DFT results

the reaction Co(CH3CH(CH3)NCHCNCH(CH3)CH3)(iPr-dad)* → Co(iPr-dad)* + CH3CH(CH3)NCHCNCH(CH3)CH3* on Co/Si-terminated CoSi(100), iPr-dad: 1,4-diisopropyl-1,4-diazabutadiene | r2SCAN+rVV10//rev-vdW-DF2 (remark: the same calculation in rev-vdW-DF2 missed its lab check; the energy of spin polarization is rev-vdW-DF2's; the saddle has no imaginary mode on a rigid slab; close to its periodic image, so may depend on the cell's size; the barrier may be too low, as DFT didn't follow the whole path; the slab's lower magnetic state isn't used) | activation barrier from the adsorbed reactant 0.88 eV
Cl atom elimination from AsOCl₂ upon gas-phase electron capture to leave the AsOCl⁻ anion | CCSD(T)//ωB97X-D3(BJ) (remark: not checked against measurements) | thermochemical threshold energy at 0 K -0.51 eV
tetragonal (P42/nmc) phase of ZrO₂ doped with Cd on 9.38% of cation sites, with 4.69% of the O sites vacant for charge compensation, σ = 0, single SQS configuration, Zr₂₉Cd₃O₆₁ | PBEsol (remark: the same calculation in r2SCAN+rVV10 missed its lab check; the tetragonal cell is distorted, and is tetragonal only on average) | mean static permittivity (at fixed strain) 33.8 | lowest principal static permittivity (at fixed strain) 28.1 | middle principal static permittivity (at fixed strain) 35.5 | highest principal static permittivity (at fixed strain) 37.9
clean Ir(111) surface, surface Ir atom (bonded to 9 Ir, and to O of the adsorbate; level with the adsorbate-free surface's top heavy atom) beside intact adsorbed COS, adsorbed at a surface density of 0.98 × 10¹⁴ per cm² | RPBE ΔSCF on r2SCAN+rVV10 geometries (remark: its lab check passed, but had no case like this; at best metastable, as a reacted form is lower) | core-level Ir 4f7/2 binding energy (from the Fermi level, calibrated to one measured line) 60.57 eV | core-level Ir 4f7/2 binding-energy shift (relative to the substrate's own line) -0.24 eV
cleavage of the Si-N bond in SiH(NH₂)₂-NHSiH₃ (a model cluster for hydrogen-rich silicon nitride or polysilazane) by aqueous HF, 3 additional explicit H₂O, etchant at 1 mol L⁻¹, associative reaction path | DLPNO-CCSD(T)/CBS//B3LYP-D4 plus ωB97M-V/SMD solvation (remark: this method missed its lab check; probably overstates the barrier, as another protonated group would leave first; ωB97M-V's Si-N barriers are far below those from measured etch rates) | Gibbs energy barrier at 25 °C (largest rise from the reactants or any minimum reached first) 67.6 kJ/mol | log10 of the Eyring rate per bond in s⁻¹ (25 °C, 1 mol/L of etchant) 0.9
bare Ru(0001), ordered monolayer of the amine C6H7N (R-NH2 → RNH2*, R = phenyl), 4.54 molecules per nm², 2 per cell | BEEF-vdW on rev-vdW-DF2 geometries (remark: not checked against measurements; not every molecule is bonded to the surface) | reaction energy per molecule (from the uncoated surface and the gas, negative if favourable) -0.66 eV
amorphous oxide with a metal composition of In:Ga:Zn = 4:2:3, mean spectrum of 8 random O atoms, undefected host, quenched structure no. 4, broadening width 1 eV, energies corrected to reproduce the experimental peak in ZnO | r2SCAN with half a core hole (remark: such values missed their lab check; a learned potential made the glass) | onset of the O K-edge absorption (where the cross-section reaches 0.25 Mb) 531.63 eV | centroid of the O K-edge absorption (over 528 to 548 eV) 538.84 eV | peak energy of the O K-edge absorption (the only peak) 537.6 eV
amorphous oxide with a metal composition of In:Ga:Zn = 2:1:3, Zn atom (neighbours O at 1.88, 1.91, 1.94 and 2.12 Å; nearest metal Ga at 2.88 Å; 2.39 Å from the defect) at interstitial H (charge +1; as a hydroxyl; nearest metals Zn at 2.4 Å, Zn at 2.4 Å, In at 2.7 Å, In at 2.8 Å and In at 2.8 Å) | HSE06 on r2SCAN geometries (remark: such values missed their lab check; a learned potential made the glass) | quadrupole coupling C_Q of ⁶⁷Zn -25.1 MHz | field-gradient asymmetry η 0.84
Br⁺ fragment ion production via e⁻ + GeF₂Br₂ → GeF₂Br + Br⁺ + 2e⁻ in the gas phase | B2GP-PLYP-D3(BJ)//ωB97X-D3(BJ) (remark: not checked against measurements) | thermochemical threshold energy at 0 K 14.94 eV
layered hexagonal phase of GaN with an yttrium cation fraction of 16.7%, constrained to stay flat, Ga₄₀Y₈N₄₈ SQS supercell, one configuration, coherent with wurtzite (0001) at -3% biaxial strain | PBEsol (remark: the same calculation in HSE06 missed its lab check) | calculated band gap (counting any defect levels) 1.30 eV
clean (0001)-oriented α-Al₂O₃ slab, reaction Al* + 3 HCl(g) + CO(g) → Al vacancy holding 3 H + AlCl3(CO)(g) at a top Al atom (originally bonded to 3 O), periodic surface cell, 1.37 nm² in area | ωB97M-V//r2SCAN+rVV10 (remark: not checked against measurements) | overall reaction energy per atom removed -1.71 eV
OH-terminated amorphous HfO₂ (6.7 OH nm⁻²), reaction O-H* + Hf(NMe2)4 → O-Hf(NMe2)3* + HNMe2 (Hf(NMe2)4 = tetrakis(dimethylamido)hafnium) at a full inhibitor layer of methanethiol (bound by MeSH + OH* → CH3S* + H2O; 3.3 per nm²), less one molecule per cell,, 1.19 nm² of surface per supercell | HSE06-D3(BJ)//r2SCAN+rVV10 (remark: not checked against measurements; one patch of a glass that a learned potential made) | transition-state energy (relative to the separated reactants) -1.42 eV | activation barrier (from the adsorbed state) 0.08 eV | shift of the transition-state energy by the inhibitor (inhibited less uninhibited surface, each at its best site) 0.63 eV | reaction energy (from the separated reactants to the adsorbed products) -1.98 eV | reaction energy (from the separated reactants to the separated products) -1.97 eV